At the HSE06 level, Mg3MnTe4 (space group Pmn21) shows a calculated minimum direct energy gap of 3.28 eV and a bandgap calculated with spin–orbit coupling (SOC) of 3.11 eV.

Experiment gives Bi2GeO5 (orthorhombic, Cmc21) an optical gap of 3.35 eV (powder, nanostructure, from absorption edge near 370 nm, nanosheet microflowers, UV-vis diffuse reflectance). At the r2SCAN+rVV10 level, Bi₂GeO₅ (space group Cmc2₁) shows a calculated minimum direct energy gap of 3.11 eV.

Measurements on SnO (P4/nmm) find a smallest direct gap of 2.27 eV. According to HSE06, SnO (space group Cmcm) has a calculated minimum direct energy gap of 1.99 eV.

At the HSE06 level, Ba4Ta2O9 (space group P321) shows a calculated minimum direct energy gap of 5.72 eV, a bandgap calculated with spin–orbit coupling (SOC) of 5.64 eV, a density ρ of 6.75 g cm⁻³ and an energy relative to competing phases of -50 meV per atom.

In the lab, PtSb2 (Pa-3) shows a smallest direct gap of 0.4 eV and a density of 10.964 g/cm³ (300 K). According to r2SCANh, pyrite-type platinum diantimonide (space group Pa3̄) has a calculated minimum direct energy gap of 0.49 eV, a density ρ of 10.72 g cm⁻³ and an energy relative to competing phases of -209 meV per atom.

At the HSE06+D3 level, calcium monophosphide (space group P6̄2m) shows a calculated minimum direct energy gap of 1.70 eV, a density ρ of 2.59 g cm⁻³ and an energy relative to competing phases of -15 meV per atom.

At the r2SCAN+U+rVV10 level, magnesium ferrite (space group Imma) shows a calculated minimum direct energy gap of 2.27 eV.

Experimentally, K2Sn2O3 (R-3m) has a density of 3.98 g/cm³ (rhombohedral). According to HSE06, rhombohedral K2Sn2O3 (space group R-3m) has a calculated minimum direct energy gap of 1.78 eV, a bandgap calculated with spin–orbit coupling (SOC) of 1.67 eV, a density ρ of 3.99 g cm⁻³ and an energy relative to competing phases of -46 meV per atom.

According to r²SCAN, BaNd2S4 (space group Pnma) (remark: 4f levels left out) has a calculated minimum direct energy gap of 2.09 eV.

At the HSE06 level, Mo₂Hg₂O₇ (space group P2/c) shows a calculated minimum direct energy gap of 3.37 eV.

According to HSE06, alpha-sodium carbonate has a calculated minimum direct energy gap of 5.25 eV.

According to HSE06, magnesium selenate (space group Cmcm) has a calculated minimum direct energy gap of 5.48 eV and a bandgap calculated with spin–orbit coupling (SOC) of 5.36 eV.

According to HSE06, Cs₂SHI (space group P2₁/m) has a calculated minimum direct energy gap of 4.54 eV and a bandgap calculated with spin–orbit coupling (SOC) of 4.48 eV.

At the HSE06 level, SnAg₄Se₅ (space group P1) shows a calculated minimum direct energy gap of 1.52 eV and a bandgap calculated with spin–orbit coupling (SOC) of 1.29 eV.

At the HSE06 level, AlK₃Te₃ (space group P2₁/c) shows a calculated minimum direct energy gap of 3.13 eV and a bandgap calculated with spin–orbit coupling (SOC) of 2.90 eV.

According to HSE06, ScSr₂KSi₂O₈ (space group P3̄m1) has a calculated minimum direct energy gap of 6.29 eV.

According to HSE06, Bi₂Pb₄S₇ (space group Cmcm) has a calculated minimum direct energy gap of 1.08 eV.

Measurements on Co2SiO4 (Fd-3m) find a density of 5.174 g/cm³ (spinel, from X-ray cell). According to HSE06, Co2SiO4 (space group Fd-3m) has a calculated minimum direct energy gap of 3.71 eV, a density ρ of 5.17 g cm⁻³ and an energy relative to competing phases of 39 meV per atom.

In the lab, Sm2S3 (Pnma) shows a band gap of 1.71 eV (orthorhombic). According to HSE06+D3, samarium(III) sulfide (space group Pnma) (remark: 4f levels left out) has a calculated minimum direct energy gap of 1.36 eV and a bandgap calculated with spin–orbit coupling (SOC) of 1.29 eV.

At the HSE06 level, In₄BaSe₇ (space group Pmn2₁) shows a calculated minimum direct energy gap of 2.08 eV and a bandgap calculated with spin–orbit coupling (SOC) of 2.02 eV.

According to HSE06, In₅TlSe₇ (space group P2₁/m) has a calculated minimum direct energy gap of 0.76 eV and a bandgap calculated with spin–orbit coupling (SOC) of 0.74 eV.

At the HSE06 level, NbLaBa₂O₆ (space group C2/m) shows a calculated minimum direct energy gap of 4.67 eV.

According to HSE06, LaGeS₃ (space group P2₁/c) has a calculated minimum direct energy gap of 3.10 eV.

According to HSE06, PdCaF₄ (space group I4/mcm) has a calculated minimum direct energy gap of 3.44 eV.

According to r²SCAN, V₃Ca₇N₉ (space group P2₁) has a calculated minimum direct energy gap of 0.64 eV.

At the HSE06 level, potassium sulfate (space group Pnma) shows a calculated minimum direct energy gap of 7.37 eV.

According to HSE06, ordered Sr₀.₅Ca₀.₅O (space group I4₁/amd) has a calculated minimum direct energy gap of 5.02 eV.

At the r²SCAN level, LiBaSrReN4 (space group P21/m) (no spin) shows a calculated minimum direct energy gap of 2.38 eV.

When ZrO2 (P42/nmc) is measured, the density is 6.09 g/cm³ (tetragonal, ceramic, Y2O3-stabilised). When ZrO2 (tetragonal, P42/nmc) is measured, the smallest direct gap is 5.87 eV (film, nanostructure, 5 nm layers in Al2O3 nanolaminate, Al2O3 absorption subtracted, optical transmission and reflection). At the HSE06 level, t-zirconia shows a calculated minimum direct energy gap of 5.84 eV, a density ρ of 6.11 g cm⁻³ and an energy relative to competing phases of 33 meV per atom.

According to HSE06, ScAgTe₂ (space group P4̄2₁m) has a calculated minimum direct energy gap of 1.05 eV and a bandgap calculated with spin–orbit coupling (SOC) of 0.91 eV.

At the HSE06 level, Al₂GaP₃ (space group P3m1) shows a calculated minimum direct energy gap of 2.99 eV and a bandgap calculated with spin–orbit coupling (SOC) of 2.21 eV.

According to HSE06, LaYO₄ (space group Cm) has a calculated minimum direct energy gap of 5.62 eV and a bandgap calculated with spin–orbit coupling (SOC) of 5.54 eV.